Simulation summary

Calculations on triclinic CoGa11Se30 in No. 1 with HSE06 yield a calculated band gap E_g of 0.6 eV.

With the study of adsorption in HSE06+D4 (starting from r²SCAN+rVV10's structures), we obtain for tetragonal Cs2NbSeBr5(100) in No. 107 a H adsorption energy (HSE06+D4) of 0.06 eV.

Calculations on the (100) surface of Ti6PtSb in Pm-3 with r²SCAN yield a surface energy γ of 1.9 J m⁻².

Calculations on cubic Yb4Bi3 in No. 220 with r²SCAN+rVV10 yield a ΔE_f of -1.1 eV atom⁻¹.